First-principles data

When the scandium titanium nitride Sc4TiN5 (space group I4/mmm) is calculated with r2SCAN, the elastic constant (C11) is 462 GPa, the elastic constant (C12) is 101 GPa, the elastic constant (C13) is 112 GPa, the elastic constant (C33) is 454 GPa, the elastic constant (C44) is 184 GPa and the elastic constant (C66) is 169 GPa.

We ran r2SCAN on LaMnGe3 (space group I4mm) and found that its elastic constant (C11) is 124 GPa, its elastic constant (C12) is 38.2 GPa, its elastic constant (C13) is 50.6 GPa, its elastic constant (C33) is 120 GPa, its elastic constant (C44) is 36.1 GPa and its elastic constant (C66) is 35.8 GPa.